{"formula": "tetragonal La₂NiCuC", "sg": "P4/mmm", "xc": "PBEsol", "volume [Å³/atom]": 20}
{"formula": "trigonal B₃As₂Bi", "sg": "P3m1", "xc": "PBEsol", "volume [Å³/atom]": 16}
{"formula": "cubic MoMn₂Al", "sg": "Fm3̄m", "case": "biaxial ε_∥ = -4.5%, (001) plane", "xc": "r2SCAN", "remark": "doubtful", "volume [Å³/atom]": 14}
{"formula": "Cu2ZnGeSe3Te", "sg": "Cm", "xc": "GAM", "volume [Å³/atom]": 25}
{"formula": "tetragonal Y₂RuSi₂", "sg": "P4/mbm", "xc": "r2SCAN+rVV10", "volume [Å³/atom]": 19}
{"formula": "Al5P3As2", "sg": "Cm", "xc": "PBEsol", "volume [Å³/atom]": 21}
{"formula": "rhombohedral In₃Al₂P₄Sb", "sg": "R3m", "xc": "PBEsol", "volume [Å³/atom]": 25}
{"formula": "triclinic AgAlGeSeS₃", "sg": "P1", "xc": "HSE06", "volume [Å³/atom]": 23}
{"formula": "tetragonal YInSc₂Te₂", "sg": "P4mm", "xc": "AM05", "volume [Å³/atom]": 26}
{"formula": "orthorhombic CsAlSeS", "sg": "Ama2", "case": "-0.5% [001] uniaxial strain", "xc": "MACE-MPA-0 (machine-learned potential)", "volume [Å³/atom]": 37}
{"formula": "trigonal InB₅Sb₆", "sg": "P3m1", "xc": "LDA", "volume [Å³/atom]": 20}
{"formula": "Zr2V3Ir", "sg": "R-3m", "xc": "PBEsol", "volume [Å³/atom]": 16}
{"formula": "tetragonal P₃O₄Br", "sg": "P4/mmm", "xc": "HSE06", "volume [Å³/atom]": 12}
{"formula": "trigonal RbMgAsBr₆", "sg": "P312", "xc": "r2SCAN+SOC", "volume [Å³/atom]": 35}
{"formula": "cubic CuAuSn", "sg": "F4̄3m", "xc": "LDA", "volume [Å³/atom]": 18}
{"formula": "Ti2VSn", "sg": "P4/mmm", "xc": "MS-B86bl", "volume [Å³/atom]": 17}